| formula | space group | system | method | result |
|---|---|---|---|---|
| Ta3Al(010) | Cmcm | 4.7 Å thick film | r2SCAN | electron work function 4.55 eV |
| HgGa2S2Se2 | C2 | - | HSEsol | calculated width of the largest electronic gap close to EF 2.154 eV; calculated energy separation between the highest filled and lowest empty states 2.154 eV |
| Au4CuGa(010) | Cmmm | 5.4 Å thick film | r2SCAN | mean nearest-neighbour (NN) spacing 2.658 angstrom; slab thickness d between the centres of the outermost atoms 3.260 angstrom; shortest interatomic distance 2.658 angstrom |
| Mg2Zn5O7 | Imm2 | Cu substituting for Zn (site 1 of 3), 1 in 10 | r2SCAN | lattice parameter a 3.203 angstrom; unit-cell parameter b 22.32 angstrom; lattice constant c 4.609 angstrom; average bond length at the dopant site (4 nearest neighbors) 1.969 angstrom; relative change in mean atomic volume -0.393 % |